First-principles data

r²SCAN run on Cu2CdPbTe4 [I-42m] finished: density of states within about 0.2 eV of the Fermi level = 0.213 states/eV per atom
r²SCAN run on BaRu [P63/mmc] finished: density of states within about 0.2 eV of the Fermi level = 1.437 states/eV per atom, mean Fermi velocity = 3.470 10⁵ m/s, Drude plasma energy (mean over directions) = 5.321 eV, Drude plasma energy (in the basal plane) = 1.821 eV, Drude plasma energy (along c) = 8.849 eV, resistivity times mean free path, ρλ (mean over directions) = 11.71 10⁻¹⁶ Ω m²
GGA-PBEsol run on Mg4AlSn [P4/mmm] finished: density of states within about 0.2 eV of the Fermi level = 0.345 states/eV per atom, shear modulus (Hill average) = 23.40 GPa, Young's modulus (Hill average) = 59.17 GPa, elastic constant C11 = 70.75 GPa, elastic constant C12 = 23.38 GPa, elastic constant C13 = 30.51 GPa
vdW-DF2 run on Co2AlSi [Fm-3m], +1.6% biaxial strain in the (110) plane, other dimensions held finished: density of states within about 0.2 eV of the Fermi level = 0.344 states/eV per atom, mean Fermi velocity = 5.457 10⁵ m/s, spin polarisation near the Fermi level = 49.43 %, largest spin moment on one atom = 0.636 μB, energy relative to the unstrained cell = 6.989 meV/atom, mean in-plane stress, positive in tension = 5.775 GPa